First-principles data

## gallium aluminum nitride (Ga5AlN6) (R3, #146), [0001] axis strained uniaxially by +0.5%
PBEsol results
electron effective mass m*: 0.20 m₀